Within rev-vdW-DF2, the bond scission step SiCl₄* → SiCl₃* + Cl* on the Co/Si-terminated (100) facet of CoSi decorated with Co adatoms at 20.5 nm⁻² (cell cross-section 1.17 nm^2) (remark: this method missed its lab check on clean surfaces' barriers; further bonds break past the saddle) is found to have an activation energy (E_a) relative to the adsorbed reactant state of 0.28 eV, a transition-state energy relative to the gas-phase reactant of -0.33 eV and a ΔΔE_TS (covered − clean, each vs. gas phase) of -0.23 eV.
Ni(CH₂CHCH₂)₂* ⟶ Ni(CH₂CHCH₂)* + CH₂CHCH₂* on Al/Ni-terminated NiAl(110) with an H areal density of 10.7 atoms per nm² (cell cross-section 0.94 nm^2) was studied in RPBE//rev-vdW-DF2 (remark: the layer rearranges into a higher form than its reference, and a lower one may exist; the reactant is unbound in this method, so this means little; the top lies below the separated reactants or products), where its activation energy (E_a) relative to the adsorbed reactant state equals -0.06 eV.